Computed values

the aqueous oxidation of the Ge-Si bond of Ge(OSiH3)3-SiH3 (a cluster model of SiGe under its native oxide) by HO2⁻, 3 further explicit waters, etchant at 1 mol/L, multistep oxidation by PBE0-D3(BJ)/SMD//B3LYP-D4 (remark: this method missed its lab check; the change with temperature is unreliable; another path, with a much lower barrier, may be taken instead; ωB97M-V's barriers for Ge and SiGe are far above those from measured etch rates) => log10 k (Eyring, per bond, k in s⁻¹, 80 °C, 1 M etchant) 7.1
wet-chemical oxidation of the Ge-Ge bond in a Ge(GeH3)2(OH)-GeH3 cluster representing germanium by aqueous HO2⁻, 3 extra explicit waters, c(etchant) = 1 mol/L, oxidation in one step by ωB97M-V/C-PCM//B3LYP-D4 (remark: this method missed its lab check; the change with temperature is unreliable; ωB97M-V's barriers for Ge and SiGe are far above those from measured etch rates) => log10 k (Eyring, per bond, k in s⁻¹, 80 °C, 1 M etchant) 1.7
the aqueous cleavage of the Si-N bond of SiF-NH at a corner of the cage Si4(NH)6, whose other corners bear H (a cluster model of silicon nitride) by acid hydrolysis with H3O⁺, 3 further explicit waters, etchant at 1 mol/L, associative path by PBE0-D3(BJ)/SMD//B3LYP-D4 (remark: this method missed its lab check; the change with temperature is unreliable; ωB97M-V's Si-N barriers are far below those from measured etch rates) => log10 k (Eyring, per bond, k in s⁻¹, 80 °C, 1 M etchant) 9.3, log10 k (Eyring, per bond, k in s⁻¹, 160 °C, 1 M etchant) 8.1
the aqueous cleavage of the Si-N bond of Si(OSiH3)2(NH2)-NHSiH3 (a cluster model of silicon oxynitride) by F⁻, 3 further explicit waters, etchant at 1 mol/L, associative path by LC-ωPBE-D3(BJ)/SMD//B3LYP-D4 (remark: this method missed its lab check; the change with temperature is unreliable; ωB97M-V's Si-N barriers are far below those from measured etch rates) => log10 k (Eyring, per bond, k in s⁻¹, 80 °C, 1 M etchant) -2.3
ethylenediamine-assisted hydrolysis of the Si–Si bond in the silicon cluster model SiH2(SiH3)-SiH3 in aqueous solution, 3 added explicit waters, c(etchant) = 1 mol/L, along the associative path by LC-ωPBE-D3(BJ)/SMD//B3LYP-D4 (remark: this method missed its lab check; the change with temperature is unreliable) => log10 k (Eyring, per bond, k in s⁻¹, 80 °C, 1 M etchant) -0.5
In-P bond oxidation in an aqueous medium with HO2⁻ as the oxidant (InP represented by an In(OH)2(H2O)-PH2 cluster), multistep oxidation in 1 M etchant with 3 extra explicit solvent waters by r2SCAN-D4/SMD//B3LYP-D4 (remark: this method missed its lab check; the change with temperature is unreliable; B3LYP-D4 and ωB97M-V disagree, so the saddle may be misplaced; the metal has fewer neighbors than in many solids, so may react far more easily than its film; the metal may hold too few waters; ωB97M-V's barriers on metals are below measured ones) => log10 k (Eyring, per bond, k in s⁻¹, 80 °C, 1 M etchant) 3.7
Si–N bond cleavage by aqueous OH⁻ in the silicon nitride cluster model Si(OH)3-NH2, no further explicit waters, etchant at 1 mol/L, associative path by ωB97M-V/C-PCM//B3LYP-D4 (remark: this method missed its lab check; the change with temperature is unreliable; with so few waters the separated reactants lie too high, so the etchant seems too reactive; ωB97M-V's Si-N barriers are far below those from measured etch rates) => log10 k (Eyring, per bond, k in s⁻¹, 80 °C, 1 M etchant) -2.2
aqueous cleavage of the Si-O bond of Si(OSi(OH)3)2F-OSi(OH)3 (a cluster model of SiO2) by water, associative reaction in pure water with 3 more waters included explicitly by ωB97M-V/C-PCM//B3LYP-D4 (remark: this method missed its lab check; the change with temperature is unreliable) => lg(k/s⁻¹) per bond from Eyring theory in pure H2O at 80 °C 1.8, lg(k/s⁻¹) per bond from Eyring theory in pure H2O at 160 °C 1.9
the aqueous cleavage of the Si-Si bond of Si(OH)3-SiH2OH (a cluster model of silicon) by HF2⁻, 3 further explicit waters, etchant at 1 mol/L, associative path by LC-ωPBE-D3(BJ)/SMD//B3LYP-D4 (remark: this method missed its lab check; the change with temperature is unreliable) => log10 k (Eyring, per bond, k in s⁻¹, 80 °C, 1 M etchant) -1.6
aqueous Sn(OH)3-OSn(OH)3 + OH⁻ reaction (Sn–O cleavage, SnO2 cluster model), with 6 extra water molecules treated explicitly, 1 mol L⁻¹ etchant, via hydrolysis by r2SCAN-D4/SMD//B3LYP-D4 (remark: this method missed its lab check; the change with temperature is unreliable; rough, as its top isn't a saddle; the metal has fewer neighbors than in many solids, so may react far more easily than its film; the metal may hold too few waters; ωB97M-V's barriers on metals are below measured ones; forms with a further bridge, which can be much lower, were left out) => log10 k (Eyring, per bond, k in s⁻¹, 80 °C, 1 M etchant) 7.6
Ge-H bond cleavage in GeH(SiH3)(OH)-H (SiGe cluster model) by aqueous HF2⁻, 3 added explicit waters, c(etchant) = 1 mol/L, along the associative path by r2SCAN-D4/SMD//B3LYP-D4 (remark: this method missed its lab check; the change with temperature is unreliable; ωB97M-V's barriers for Ge and SiGe are far above those from measured etch rates) => log10 k (Eyring, per bond, k in s⁻¹, 80 °C, 1 M etchant) -3.0
SiH2(OH)-Si(GeH3)3/HF2⁻ etch reaction (SiGe cluster model, Si-Si bond breaking, aqueous), 3 added explicit waters, c(etchant) = 1 mol/L, along the associative path by ωB97M-V/C-PCM//B3LYP-D4 (remark: this method missed its lab check; the change with temperature is unreliable) => log10 k (Eyring, per bond, k in s⁻¹, 80 °C, 1 M etchant) 2.6
aqueous Si-O scission with HF as the etching species (Si(OSiH3)2(OCH3)-OSiH3 cluster for SiO2), 3 added explicit waters, c(etchant) = 1 mol/L, along the associative path by LC-ωPBE-D3(BJ)/SMD//B3LYP-D4 (remark: this method missed its lab check; the change with temperature is unreliable) => log10 k (Eyring, per bond, k in s⁻¹, 80 °C, 1 M etchant) 0.9
the aqueous cleavage of the Si-N bond of Si(SiH3)(NH2)2-NHSiH3 (a cluster model of silicon-rich nitride) by F⁻, 3 further explicit waters, etchant at 1 mol/L, associative path by DLPNO-CCSD(T)/CBS//B3LYP-D4 plus ωB97M-V/SMD solvation (remark: this method missed its lab check; the change with temperature is unreliable; the vibrations don't confirm a saddle; ωB97M-V's Si-N barriers are far below those from measured etch rates) => log10 k (Eyring, per bond, k in s⁻¹, 80 °C, 1 M etchant) -1.3
the aqueous cleavage of the Al-F bond of AlF2(H2O)3-F by HF, 3 further explicit waters, etchant at 1 mol/L, a path on which the metal first binds the new group by DLPNO-CCSD(T)/CBS//B3LYP-D4 plus ωB97M-V/SMD solvation (remark: this method missed its lab check; the change with temperature is unreliable; ωB97M-V's barriers on metals are below measured ones) => log10 k (Eyring, per bond, k in s⁻¹, 80 °C, 1 M etchant) 7.4
Si–O bond cleavage in Si(CH3)3-OSi(OH)3 (silylated oxide or low-k film cluster model) by NH2O⁻ in aqueous solution, 3 added explicit waters, c(etchant) = 1 mol/L, along the associative path by PBE0-D3(BJ)/SMD//B3LYP-D4 (remark: this method missed its lab check; the change with temperature is unreliable) => log10 k (Eyring, per bond, k in s⁻¹, 80 °C, 1 M etchant) -2.1
Si–C bond cleavage by aqueous HF2⁻ in the low-k organosilicate cluster model SiF3-CH3, no further explicit waters, etchant at 1 mol/L, associative path by PBE0-D3(BJ)/SMD//B3LYP-D4 (remark: this method missed its lab check; the change with temperature is unreliable; with so few waters the separated reactants lie too high, so the etchant seems too reactive) => log10 k (Eyring, per bond, k in s⁻¹, 80 °C, 1 M etchant) -4.5
the aqueous cleavage of the In-As bond of InCl2(H2O)-AsH2 (a cluster model of InAs) by HBr, 3 further explicit waters, etchant at 1 mol/L, its parts already together, a path on which the metal first binds the new group by PBE0-D3(BJ)/SMD//B3LYP-D4 (remark: this method missed its lab check; the change with temperature is unreliable; the metal has fewer neighbors than in many solids, so may react far more easily than its film; the metal may hold too few waters; ωB97M-V's barriers on metals are below measured ones) => base-10 logarithm of the per-bond Eyring rate in s⁻¹ at 80 °C and a pre-associated etchant concentration of 1 mol L⁻¹ 6.0
reaction of H3O⁺(aq) with the SiBN model cluster B(OH)2-NHSiH3 that hydrolyzes the B–N bond, 3 added explicit waters, c(etchant) = 1 mol/L, along the associative path by ωB97M-V/C-PCM//B3LYP-D4 (remark: this method missed its lab check; the change with temperature is unreliable) => log10 k (Eyring, per bond, k in s⁻¹, 80 °C, 1 M etchant) 4.1, log10 k (Eyring, per bond, k in s⁻¹, 160 °C, 1 M etchant) 3.9
aqueous Si(OH)3-SiH3 + H3O⁺ reaction (acid hydrolysis of the Si–Si bond in a cluster model of silicon), 3 added explicit waters, c(etchant) = 1 mol/L, along the associative path by ωB97M-V/C-PCM//B3LYP-D4 (remark: this method missed its lab check; the change with temperature is unreliable; probably too high, as the hydronium must stay beside the bond) => log10 k (Eyring, per bond, k in s⁻¹, 80 °C, 1 M etchant) -12.2, log10 k (Eyring, per bond, k in s⁻¹, 160 °C, 1 M etchant) -9.4
aqueous cleavage of the Si-Ge bond of Si(OSiH3)3-GeH3 (a cluster model of SiGe under its native oxide) by F⁻, 3 added explicit waters, c(etchant) = 1 mol/L, along the associative path by r2SCAN-D4/SMD//B3LYP-D4 (remark: this method missed its lab check; the change with temperature is unreliable; rough, as its top isn't a saddle; ωB97M-V's barriers for Ge and SiGe are far above those from measured etch rates) => log10 k (Eyring, per bond, k in s⁻¹, 80 °C, 1 M etchant) 4.8
aqueous reaction of the HF2⁻ ion with Ga(OH)2(H2O)–OSi(OH)3 (a molecular model of gallium silicate) to cleave the Ga–O linkage, plus 3 explicit H2O, etchant conc. 1 M, route beginning with attachment of the incoming group to the metal by PBE0-D3(BJ)/SMD//B3LYP-D4 (remark: this method missed its lab check; the change with temperature is unreliable; the metal has fewer neighbors than in many solids, so may react far more easily than its film; the metal may hold too few waters; ωB97M-V's barriers on metals are below measured ones; forms with a further bridge, which can be much lower, were left out) => log10 k (Eyring, per bond, k in s⁻¹, 80 °C, 1 M etchant) 7.3
reaction of H3O⁺(aq) with the GeS2 model cluster GeH2(OH)-SGeH3 that hydrolyzes the Ge–S bond, direct reaction in 1 M etchant without forming an adduct, 3 extra explicit solvent waters by ωB97M-V/C-PCM//B3LYP-D4 (remark: this method missed its lab check; the change with temperature is unreliable; probably too high, as the hydronium must stay beside the bond) => log10 k (Eyring, per bond, k in s⁻¹, 80 °C, 1 M etchant) -3.9, log10 k (Eyring, per bond, k in s⁻¹, 160 °C, 1 M etchant) -2.6
the aqueous cleavage of the Ge-Si bond of GeH(GeH3)2-SiH3 (a cluster model of SiGe) by HF2⁻, 3 further explicit waters, etchant at 1 mol/L, direct path with no adduct by ωB97M-V/C-PCM//B3LYP-D4 (remark: this method missed its lab check; the change with temperature is unreliable; ωB97M-V's barriers for Ge and SiGe are far above those from measured etch rates) => log10 k (Eyring, per bond, k in s⁻¹, 80 °C, 1 M etchant) -15.5
aqueous cleavage of the Sn-O bond of Sn(OH)3-OSn(OH)2CH3 (a cluster model of a tin-oxo resist) by F⁻, plus 3 explicit H2O, etchant conc. 1 M, route beginning with attachment of the incoming group to the metal by ωB97M-V/C-PCM//B3LYP-D4 (remark: this method missed its lab check; the change with temperature is unreliable; the metal has fewer neighbors than in many solids, so may react far more easily than its film; the metal may hold too few waters; ωB97M-V's barriers on metals are below measured ones; forms with a further bridge, which can be much lower, were left out) => log10 k (Eyring, per bond, k in s⁻¹, 80 °C, 1 M etchant) 4.9
Si–O bond cleavage in Si(NH2)2(OH)-OSiH3 (silicon oxynitride cluster model) via acid hydrolysis with H3O⁺ in water, 3 added explicit waters, c(etchant) = 1 mol/L, along the associative path by LC-ωPBE-D3(BJ)/SMD//B3LYP-D4 (remark: this method missed its lab check; the change with temperature is unreliable; probably overstates the barrier, as another protonated group would leave first) => log10 k (Eyring, per bond, k in s⁻¹, 80 °C, 1 M etchant) 4.1, log10 k (Eyring, per bond, k in s⁻¹, 160 °C, 1 M etchant) 5.6